Calculated properties

Calculations on a zircon-type LuPO₄(110) slab in I4₁/amd, #141 (7.2 Å film) with DFT (PBEsol) yield an ionisation energy of 7.5 eV.
With SCAN, we obtain for a (001)-cut slab of AlTaO₄ (about 10 Å thick, with Te for the outermost O) an ionisation energy of 4.6 eV.
With PBE+D3(BJ), we obtain for a sheet of SnZnSe2 in R3m (3 layers) (remark: doubtful) an ionisation energy of 4.0 eV.
With DFT (PBEsol), we obtain for an InI(010) slab in Cmcm, #63 (12.4 Å film) an ionisation energy of 4.6 eV.